Simulation summary

1. α-Al$_2$O$_3$, $\mathrm{C_{O}}$–$\mathrm{C_{O}}$, charge 0, C1 symmetry, atom: one of the defect's two C, with 1 C and 3 Al as neighbours: r²SCAN single-atom spring constant k$_{max}$ along the stiffest direction with all other atoms clamped 34.8 eV/Å², self-force constant along the middle principal axis with the rest of the lattice frozen 21.5 eV/Å², on-site force constant along the softest direction (all other atoms fixed) 17.3 eV/Å²
2. HfZrO$_4$ [Pc, No. 7], $\mathrm{S_{O}}$ defect, polar orthorhombic phase, Hf and Zr in alternate (001) planes, charge +2, at a 3-fold site of O, C1 symmetry, atom: the defect's S, with 1 O, 2 Hf and 2 Zr as neighbours: r²SCAN single-atom spring constant k$_{max}$ along the stiffest direction with all other atoms clamped 31.3 eV/Å², self-force constant along the middle principal axis with the rest of the lattice frozen 19.5 eV/Å², on-site force constant along the softest direction (all other atoms fixed) 11.2 eV/Å²
3. diamond cubic Si [Fd-3m], B on Si's site next to interstitial Cr, charge +1, Cs but nearly C3v symmetry, atom: the defect's B, with 4 Si and 1 Cr as neighbours: r²SCAN (remark: a nearby empty level may soften the modes too much) single-atom spring constant k$_{max}$ along the stiffest direction with all other atoms clamped 15.5 eV/Å², self-force constant along the middle principal axis with the rest of the lattice frozen 9.03 eV/Å², on-site force constant along the softest direction (all other atoms fixed) 8.06 eV/Å²
4. β-Ga2O3 [C2/m], Li on Ga's site, charge +1, at a 4-fold site of Ga, Cs symmetry, atom: the defect's Li, with 4 O as neighbours: r²SCAN (remark: the ground state's spin is unsure) single-atom spring constant k$_{max}$ along the stiffest direction with all other atoms clamped 7.99 eV/Å², self-force constant along the middle principal axis with the rest of the lattice frozen 6.58 eV/Å², on-site force constant along the softest direction (all other atoms fixed) 4.85 eV/Å²
5. monoclinic ZrO$_2$, $\mathrm{Si_{Zr}}$–$\mathrm{Ge_{Zr}}$, charge +1, C1 symmetry, atom: the defect's Si, with 4 O as neighbours: r²SCAN single-atom spring constant k$_{max}$ along the stiffest direction with all other atoms clamped 44.2 eV/Å², self-force constant along the middle principal axis with the rest of the lattice frozen 37.3 eV/Å², on-site force constant along the softest direction (all other atoms fixed) 28.3 eV/Å²
6. cubic diamond (C), $\mathrm{O_{C}}$–$\mathrm{Mg_{C}}$, charge -2, Cs symmetry, atom: the defect's O, with 2 C and 1 Mg as neighbours: r²SCAN single-atom spring constant k$_{max}$ along the stiffest direction with all other atoms clamped 55.5 eV/Å², self-force constant along the middle principal axis with the rest of the lattice frozen 52.2 eV/Å², on-site force constant along the softest direction (all other atoms fixed) 12.2 eV/Å²
7. GaP, $\mathrm{O_{P}}$–$\mathrm{N_{P}}$, charge +1, Cs symmetry, atom: the defect's O, with 3 Ga as neighbours: r²SCAN single-atom spring constant k$_{max}$ along the stiffest direction with all other atoms clamped 9.68 eV/Å², self-force constant along the middle principal axis with the rest of the lattice frozen 9.43 eV/Å², on-site force constant along the softest direction (all other atoms fixed) 4.02 eV/Å²
8. GaN, $\mathrm{V_{Ga}}$–$\mathrm{P_{N}}$, charge -3, Cs symmetry, atom: the defect's P, with 3 Ga as neighbours: r²SCAN single-atom spring constant k$_{max}$ along the stiffest direction with all other atoms clamped 17.9 eV/Å², self-force constant along the middle principal axis with the rest of the lattice frozen 17.0 eV/Å², on-site force constant along the softest direction (all other atoms fixed) 12.1 eV/Å²
9. C-type Y$_2$O$_3$, $\mathrm{N_{O}}$–$\mathrm{Ca_{Y}}$, charge +2, C1 symmetry, atom: the defect's N, with 1 O, 1 Ca and 2 Y as neighbours: r²SCAN single-atom spring constant k$_{max}$ along the stiffest direction with all other atoms clamped 55.5 eV/Å², self-force constant along the middle principal axis with the rest of the lattice frozen 5.05 eV/Å², on-site force constant along the softest direction (all other atoms fixed) 1.95 eV/Å²
10. AlN, $\mathrm{N_{i}}$–$\mathrm{Ge_{Al}}$, charge +1, Cs symmetry, atom: the defect's N, with 1 N and 3 Al as neighbours: r²SCAN single-atom spring constant k$_{max}$ along the stiffest direction with all other atoms clamped 45.6 eV/Å², self-force constant along the middle principal axis with the rest of the lattice frozen 25.8 eV/Å², on-site force constant along the softest direction (all other atoms fixed) 9.46 eV/Å²
11. 4H-SiC [P63mc], Mg on Si's site next to interstitial F, 4H polytype, charge -1, C1 but nearly Cs symmetry, atom: the defect's F, with 1 C and 1 Mg as neighbours: r²SCAN (remark: the structure changed as it relaxed; further local modes may be missing) single-atom spring constant k$_{max}$ along the stiffest direction with all other atoms clamped 47.4 eV/Å², self-force constant along the middle principal axis with the rest of the lattice frozen 3.90 eV/Å², on-site force constant along the softest direction (all other atoms fixed) 1.05 eV/Å²
12. Ge, $\mathrm{O_{i}}$–$\mathrm{F_{i}}$, at the measured lattice, charge -1, Cs symmetry, atom: the defect's O, with 2 Ge as neighbours: r²SCAN (remark: the cell may be too small) single-atom spring constant k$_{max}$ along the stiffest direction with all other atoms clamped 35.8 eV/Å², self-force constant along the middle principal axis with the rest of the lattice frozen 10.2 eV/Å², on-site force constant along the softest direction (all other atoms fixed) 0.87 eV/Å²
13. InP, $\mathrm{H_{i}}$–$\mathrm{N_{P}}$, charge +1, C3v symmetry, atom: the defect's H, with 1 N as neighbours: r²SCAN single-atom spring constant k$_{max}$ along the stiffest direction with all other atoms clamped 38.5 eV/Å², self-force constant along the middle principal axis with the rest of the lattice frozen 2.24 eV/Å², on-site force constant along the softest direction (all other atoms fixed) 2.23 eV/Å², H − D isotopic difference in harmonic zero-point vibrational energy (ZPVE) 84 meV
14. ferroelectric orthorhombic HfO$_2$, $\mathrm{F_{O}}$–$\mathrm{C_{O}}$, charge +1, at a 3-fold site of O, C1 symmetry, atom: the defect's C, with 1 O and 4 Hf as neighbours: r²SCAN (remark: the structure may be metastable in r2SCAN) single-atom spring constant k$_{max}$ along the stiffest direction with all other atoms clamped 26.8 eV/Å², self-force constant along the middle principal axis with the rest of the lattice frozen 13.1 eV/Å², on-site force constant along the softest direction (all other atoms fixed) 8.59 eV/Å²